GGA-PBEsol gives Sr2RuPbO6 in P4/mmm (remark: doubtful) a net spin moment of 0.27 μB per atom.
DFT-LDA predicts that SrBiFeMnO6 in R3 (-1.5% [0001] uniaxial strain) has a net spin moment of 0.79 μB per atom.
r²SCAN gives Rb2MnW3O12 in R-3m a net spin moment of 0.17 μB per atom.
GGA-PBEsol predicts that CuCo2Ni in Pmm2 (under +3.38% shear between [100] and [001]) has a net spin moment of 1.00 μB per atom.